First-principles data

r2SCAN+rVV10 gives Sc2Pt2Hg (Pmmn) a density of 11.70 g/cm³, an energy above competing phases of 49 meV/atom, a cohesive energy of 5.28 eV/atom and a states at Fermi level of 0.60 per eV per atom.

GW (G₀W₀@r2SCAN) gives ordered Mg$_{0.5}$Zn$_{0.5}$F$_{2}$ (#65) a calculated band gap of 9.89 eV.

VASP (PBEsol with hybrid band edges) gives magnesium-doped GaP with a dopant concentration of 10^19.1 cm⁻³, grown at 475 °C and anion share 0.7 a log10 of the holes per cm³ of 16.50, an acceptor level of 0.0392 eV, a log10 of the compensating charge per cm³ of 18.62 and a supersaturation of 0.527 eV.

r2SCAN gives CaAcSi$_{2}$(001) surface (#59) a work function of 2.55 eV.

r2SCAN+rVV10 gives La$_{2}$ThC$_{2}$ (#164) a volume of 24.5 Å³ per atom.

r2SCAN+rVV10 gives LaCoGe (#129) a magnetic moment of 0.00 μB per atom.

r2SCAN gives ordered NiSn$_{0.25}$Ge$_{0.75}$ (#187) a formation energy of -0.20 eV per atom.

HSE06, with the vacuum from r2SCAN+rVV10 predicts that CdCl$_{2}$(0001) surface (#166) has an ionisation energy by HSE06 of 8.83 eV and an electron affinity by HSE06 at the most stable face of 3.91 eV.

HSE06 gives K2NaAlO3 (C2/m) a calculated least direct gap of 4.73 eV.

r2SCAN predicts that L12 Fe$_{3}$Ga has a formation energy of -0.13 eV per atom.

HSE06 predicts that ordered Cs$_{0.5}$Rb$_{0.5}$H (#225) has a calculated least direct gap of 3.89 eV.

PBE gives BaAc$_{3}$ (#221) a volume of 47.7 Å³ per atom.

r2SCAN predicts that IrPtSi(212) surface (#62) has a surface energy of 2.20 J/m².

r2SCAN predicts that TaWSi$_{4}$ (#180) has a volume of 13.8 Å³ per atom.

r2SCAN gives BaPtHg(001) surface (#129) a surface energy of 0.42 J/m².

r2SCAN predicts that NaF(10$\bar{1}$0) surface (#194) has a surface energy of 0.59 J/m².

HSE06 predicts that Li$_{2}$ZnIn$_{2}$O$_{5}$ (#8) has a calculated least direct gap of 3.66 eV.

r2SCAN gives GaN: the GaN(10−10) surface with 1 O and 3 H added, structure 401238 an energy from the start of -0.82 eV.

r2SCAN predicts that the (001) surface of NbGeSb (P4/nmm) has a work function of 4.96 eV.

LDA gives Mg$_{2}$Pd$_{3}$Ga$_{2}$Sn$_{2}$ (#156) a formation energy of -0.51 eV per atom.

r2SCAN+rVV10 predicts that In$_{2}$SiSe$_{3}$ (#2) has a formation energy of -0.43 eV per atom.

r2SCANh gives CeRuC$_{2}$ (#38) a magnetic moment of 0.00 μB per atom.

r2SCAN gives Y$_{2}$O$_{2}$(SeO$_{3}$) (#2) a formation energy of -2.78 eV per atom.

PBE predicts that KCaAl$_{6}$Si$_{2}$(001) surface (#123) has a work function of 1.95 eV.